Simulation summary

With PBEsol+DMFT, we obtain for Ca2NiPtO6 (P-3m1) a largest long-lived d-shell local moment in the paramagnetic state of 0.056 μB and a largest unscreened (instantaneous) d-shell local moment of 1.176 μB.

Calculations on HfPd2In (P4/mmm) (+0.75% uniaxial strain along [100]) with LDA (VWN) yield an electronic density of states near the Fermi level (within about 0.2 eV) of 0.520 states/eV per atom and a mean carrier speed at the Fermi energy of 4.060 10⁵ m/s.

Calculations on MgCd3S2TeSe (Pm) with LDA yield a direction-averaged hole mass m_h (harmonic mean) of 0.270 m₀.

Calculations on Hf2ZrSe3Te3 (P3m1) (using the Hf2TiSe3Te3 cell parameters) with r²SCAN+rVV10 yield an electronic density of states near the Fermi level (within about 0.2 eV) of 0.204 states/eV per atom.

With vdW-DF-C09, we obtain for SnMg3O4 (R-3m) (remark: doubtful: it includes the strain energy of another functional's geometry) a ΔH_f of -2.43 eV/atom.

With HSE06@PBE, we obtain for InGa3Al2N6 (R3) (-2% biaxial strain in the (11-20) plane) a computed VBM–CBM gap of 3.34 eV.

Calculations on CaS2 (C2/c) with mBJ yield a computed minimum direct band gap of 2.164 eV.

Calculations on ScZrNO2 (I212121) with GGA-PBEsol yield a direction-averaged hole mass m_h (harmonic mean) of 0.991 m₀.